First-principles data

a (011)-oriented Gd4Ga2O9 surface [P21/c, monoclinic] was studied in r²SCAN, where its ionization potential equals 5.41 eV.
Within r²SCAN+U, the (001) surface of Cd2NiO4 [P4122] (no spin) is found to have an ionization potential of 5.44 eV.
Within r²SCAN+rVV10, a (001)-oriented PbS5 surface [P21/m, monoclinic] is found to have an ionization potential of 5.35 eV.
Within r²SCAN+rVV10, a (130)-oriented RaPrCuS3 surface [Cmcm, orthorhombic] (remark: 4f levels left out) is found to have an ionization potential of 3.91 eV.
Within r²SCAN, a (101)-oriented Hg3V2O6 surface [P-1, triclinic] is found to have an ionization potential of 6.41 eV.
Within r²SCAN+rVV10, a (10-14)-oriented CaMgTe2 surface [R-3m, rhombohedral] is found to have an ionization potential of 4.98 eV.
Within r²SCAN, a (21-1)-oriented CoAl(BO3)2 surface [P21/c, monoclinic] (spin-paired calculation) is found to have an ionization potential of 7.03 eV.
Within r²SCAN, a (100)-oriented Sc2SnO4 surface [Pnma, orthorhombic] is found to have an ionization potential of 5.00 eV.
a (110)-oriented GaSbS4 surface [I-4, tetragonal] was studied in r²SCAN+rVV10, where its ionization potential equals 5.95 eV.
Within r²SCAN, a (100)-oriented BaTiSi2O7 surface [P4bm, tetragonal] is found to have an ionization potential of 6.27 eV.
a (10-1)-oriented BaPTe3 surface [P21/c, monoclinic] was studied in r²SCAN, where its ionization potential equals 5.03 eV.
a (001)-oriented stannite Cu2HgSiTe4 surface [I-42m, tetragonal] was studied in r²SCAN+rVV10, where its ionization potential equals 4.77 eV.
Within r²SCAN+U, a (010)-oriented columbite-type NiV2O6 surface is found to have an ionization potential of 8.03 eV.
Within r²SCAN+rVV10, a (001)-oriented Ca4(O2)F6 surface [C2/m, monoclinic] is found to have an ionization potential of 5.62 eV.
a (010)-oriented CuGaS2 surface [Pna21, orthorhombic] was studied in r²SCAN, where its ionization potential equals 5.42 eV.
Within r²SCAN+rVV10, a (11-20)-oriented ordered MgSe0.75S0.25 surface [R3m, rhombohedral] is found to have an ionization potential of 6.39 eV.
Within r²SCAN, a (201)-oriented Pb2In2S5 surface [C2/m, monoclinic] is found to have an ionization potential of 5.54 eV.
a (01-12)-oriented LuScO3 surface [R-3, rhombohedral] was studied in r²SCAN, where its ionization potential equals 5.18 eV.
Within r²SCAN+rVV10, a (21-30)-oriented KGaAl2SnP4 surface [P63mc, hexagonal] is found to have an ionization potential of 4.34 eV.
Within r²SCAN, a (110)-oriented alpha-PbO2-type SnO2 surface [Pbcn, orthorhombic] is found to have an ionization potential of 7.47 eV. In experiments on SnO2 (P42/mnm), the ionisation energy is 8.6 eV.
Within r²SCAN+rVV10, a (0001)-oriented Ge(SeO3)2 surface [P-3, trigonal] is found to have an ionization potential of 6.09 eV.
Within r²SCAN+rVV10, the (010) surface plane of (ClF2)(BF4) [Amm2, orthorhombic] is found to have an ionization potential of 9.92 eV.
Within r²SCAN, the (001) surface of MgSb2Se4 [Pnma] is found to have an ionization potential of 5.85 eV.
a (001)-oriented CdSb2Se2S2 surface [Pnma, orthorhombic] was studied in r²SCAN+D4, where its ionization potential equals 5.94 eV.